Q: What does optB88-vdW//rev-vdW-DF2 give for CH3CCH3* dissociating to CH3CCH2* + H* on Al/Cu-terminated η2-CuAl(001) (b < c < a) (remark: not checked against measurements)?
A: The reaction energy (each species adsorbed separately) is 0.15 eV.